Task: estimate the r2SCAN meta-GGA result for an O atom (bonded to 2 In, 1 Ga and 1 Zn at 1.94 to 2.34 Å) in amorphous InGaZnO_x (In/Ga/Zn molar ratio 2/2/1) (sample 1, generated by quenching, no defect introduced) (remark: such values missed their lab check; a learned potential made the glass; the sign means little, as η is near 1).
Answer: ¹⁷O quadrupole coupling constant (C_Q) -3.54 MHz and electric-field-gradient (EFG) asymmetry η 1

Task: estimate the r2SCAN on HSE06 geometries result for As(Al) in alpha-Al₂O₃ (charge -1, spin 1/2, about C3 symmetry, nucleus: O with 4 Al at 1.87 to 1.99 Å, 2.9 Å from the atom with the most spin, mean of 3 alike) (remark: in a test radical the isotropic part was over 25% off the all-electron value).
Answer: ¹⁷O isotropic hyperfine coupling constant -23.5 MHz and b(¹⁷O) in A∥ = a + 2b -3.97 MHz

Q: What does a collision-limit estimate on CCSD(T)//PBE0-D3(BJ) give for the gas-phase reaction Pt(EtCp)Me3 → PtMe3 + EtCp (remark: not checked against measurements)?
A: The upper-limit estimate of log10(k_∞ / s⁻¹) at T = 200 °C is -14.3, the upper-limit estimate of log10(k_∞ / s⁻¹) at T = 300 °C is -8.1 and the upper-limit estimate of log10(k_∞ / s⁻¹) at T = 400 °C is -3.7.

Q: What does r2SCAN-D4//ωB97X-D3(BJ) give for the gas-phase dissociative electron attachment e⁻ + SnF4(NCMe) → SnF3(NCMe) + F⁻ (NCMe: acetonitrile) (remark: not checked against measurements)?
A: The thermodynamic threshold energy at 0 K is 1.43 eV.

Q: What does r2SCAN meta-GGA give for an added O atom (bonded to 1 Ti at 1.80 Å and 2 Hf at 2.17 to 2.24 Å; 1.8 Å into the amorphous HfO2 from the electrode's outer plane) at interstitial O (1.8 Å into the amorphous HfO2 from the electrode's outer plane) in a stack of amorphous HfO2 between TiN(001) electrodes with 5.2 more O per nm² (remark: one small model of the interface; the stack has a lower, rebuilt form; includes a wider rearrangement of the stack; atoms move off their sites)?
A: The Bader atomic charge Q_B(O) in the electronic ground state is -1.21 e and the electron gain Δn at the core-hole site (bands within ~1 eV of E_F) is 0.00.

Q: What does ωB97M-V//PBE0-D3(BJ) give for the gas-phase reaction Ti(C5Me5)(NH2)3 → Ti(C5Me5)(NH2)2 + NH2 (remark: not checked against measurements)?
A: The bond dissociation enthalpy at 298 K is 309.8 kJ/mol, the reaction free energy at 298 K and 1 bar is 259 kJ/mol, the reaction free energy at 500 K and 1 bar is 225 kJ/mol and the reaction free energy at 700 K and 1 bar is 192 kJ/mol.

Task: estimate the B3LYP-D4/C-PCM result for the second intermediate species in Si–N bond rupture via HF attack on Si(NH₂)₂F-NHSiH₃ (a molecular model of silicon nitride) in water (2 further explicit waters, etchant at 1 mol/L, associative path; at this point: adduct).
Answer: Si–N(leaving group) distance 1.783 angstrom, d(Si–O) of the new bond 1.746 angstrom and new bond–leaving group bond angle 92 °

Q: What does DFT (PBEsol) give for interstitial H at the (101) twin boundary in C54 TiSi₂ (boundary solute density of one atom per 0.80 nm², a, b and c assigned from shortest to longest axis) (remark: not checked against measurements)?
A: The E_seg at the most stable site, relative to a bulk TiSi₂ interstitial site (negative = bound) is 0.10 eV.

Q: What does ωB97M-V without VV10//ωB97X-D3(BJ) give for gaseous Ru(CO)4 (name: tetracarbonylruthenium)?
A: The dipole moment μ is 1.24 D.

Task: estimate the r2SCAN+rVV10//rev-vdW-DF2 result for CH₃C(CH₃)NC(CH₃)N adsorbed on the Al/Ni-terminated NiAl(110) surface (remark: the same calculation in rev-vdW-DF2 missed its lab check).
Answer: formation energy relative to CH₄(g), NH₃(g) and H₂(g) 4.96 eV

Q: What does r2SCAN+rVV10//rev-vdW-DF2 give for the reaction ScCp2* → Sc(cyclo[CCHCHCHCH])(Cp)* + H* on Al/Sc-terminated Al3Sc(111) (remark: the same calculation in rev-vdW-DF2 missed its lab check)?
A: The reaction barrier measured from the adsorbed reactant is 0.81 eV.

Task: estimate the r2SCAN+rVV10 result for ZrO₂ + 6.25 at.% Sc + 6.25 at.% Ta (cation basis), orthorhombic Pbca, antipolar (0 GPa, Zr₂₈Sc₂Ta₂O₆₄ quasirandom supercell, single configuration).
Answer: effective CN of O 3.4 and mean bond length around O 2.138 angstrom